Calculated properties

At the PET-MAD-S 1.6 (machine-learned potential) level, Ca1 Cu1 Mg1 [P4/nmm, No. 129] shows a K0 of 41 GPa.